First-principles data

Within LDA+U, triclinic Fe2MgO8P2 (P1) is found to have a maximum atom-resolved spin moment of 3.582 Bohr magnetons.
Within DFT-PBEsol, tetragonal BrClIn2O8Sb4 (I4/mmm) is found to have a 193 nm extinction coefficient of 1.882 and a polarization-averaged long-wavelength refractive index of 2.546.
Within DFT-PBEsol, the (110) surface plane of tetragonal Al3AuY4 (P4/mmm) (film 7.6 angstroms in thickness) is found to have a surface formation energy of 1.2 J m⁻².
Within r²SCAN+rVV10, triclinic B16Mn15V (P1) is found to have an electronic DOS in a window of about ±0.4 eV centered on the Fermi energy of 0.379 states/eV per atom, a DOS spin polarization near E_F of 10.61 % and a maximum atom-resolved spin moment of 2.371 Bohr magnetons.
IrCo4 (I4/m) was studied in DFT-PBEsol, where its electronic DOS in a window of about ±0.2 eV centered on the Fermi energy equals 1.647 states/eV per atom, its DOS spin polarization near E_F equals -4.60 % and its maximum atom-resolved spin moment equals 1.220 Bohr magnetons.
GdNbO4 (P2/c) was studied in DFT-PBEsol, where its closest atom–atom distance equals 1.858 angstrom.
monoclinic C2Cr3Mo3N10W6 (Cm) was studied in DFT-PBEsol, where its formation energy equals -0.4 eV per atom.
Al substituting for Si (9-fold site) in ZrTaIr2Si2 (P21/m) (1 in 8) was studied in DFT-r2SCAN, where its substitutional energy equals 0.8 eV.
The (010) surface of W3Mo2 (Fmmm) (6.7 Å film) was studied in DFT-r2SCAN, where its electronic DOS in a window of about ±0.2 eV centered on the Fermi energy equals 0.843 states/eV per atom.
Within vdW-DF3-opt2, a (110) thin film of Ir2MgSc3 (ca. 9 Å thick, in the ordered crystal's own setting) is found to have a WF of 3.9 eV.
Within DFT-r2SCAN, the (010) surface plane of monoclinic Cu2HgSSe3Si (Cm) (film 8.0 angstroms in thickness) is found to have a surface formation energy of 0.4 J m⁻².
Within DFT (LDA), the neutral Al self-interstitial in tetragonal Al2N8Sn3Zn3 (P-4) (32-atom cell, μ_i = μ_i(pure element)) (remark: doubtful: it includes the strain energy of another functional's geometry) is found to have a formation enthalpy of 2.6 eV.
Within PET-OMat-S (machine-learned potential), a Ge substitutional on As (site 2 of 3) in monoclinic Al5As3InN3 (Cm) (1/9 substitution) is found to have a substitutional energy of 1.2 eV.
An O substitutional on N (site 2 of 6) in trigonal AlIn2N3 (P3m1) (1/18 substitution) was studied in LAK (remark: doubtful: it includes the strain energy of another functional's geometry), where its substitutional energy equals -2.2 eV.
Within rVV10, a sheet of TiS5 (Cmcm) (2 layers) is found to have a WF of 5.4 eV.
hexagonal AgCdF6La (P-6) was studied in DFT-HSE06, where its unit-cell edge length a equals 6.198 angstrom, its cell parameter along the c axis equals 3.757 angstrom, its crystal density equals 6.286 g/cm3, its mean distance to the closest neighbouring atom equals 2.379 angstrom and its average bond length from Ag to its 3 closest atoms equals 2.350 angstrom.